DFT results

[transition-state theory on ωB97M-V//r²SCAN+rVV10] amorphous HfO2 with 6.7 OH per nm², reaction O-H* + Hf(NMe2)4 → O-Hf(NMe2)3* + HNMe2 (Hf(NMe2)4 = tetrakis(dimethylamido)hafnium) at a full inhibitor layer of (dimethylamino)dimethyl(3,3,3-trifluoropropyl)silane (bound by SiMe2(C2H4CF3)(NMe2) + H* → SiC5H10F3* + C2H7N; 1.7 per nm²), less one molecule per cell,, 1.19 nm² cell, gas at 10 Pa (remark: not checked against measurements; from a constrained structure, not a true saddle; one patch of a glass that a learned potential made; the true top may be higher; with estimated vibrations): log k (base 10, k in s⁻¹) for the surface reaction from the adsorbed state at 250 °C = 9.3, log10 γ (γ = reaction probability per collision) at 250 °C = -0.4
[r²SCAN+rVV10] clean TiN(100), dicarbonyl(cyclopentadienyl)(ethyl)ruthenium adsorbed on a full inhibitor layer of bis(dimethylamino)dimethylsilane (bound by SiMe2(NMe2)2 → SiC4H12N* + C2H6N*; 1.1 per nm²), less one molecule per cell,, 1.78 nm² supercell: shortest oxygen–titanium distance, from the molecule to the surface = 2.28 angstrom, precursor Ru height above the top non-hydrogen atom of the undisturbed layer = 1.4 angstrom, net QTAIM (Bader) charge of the adsorbed species = -0.45 e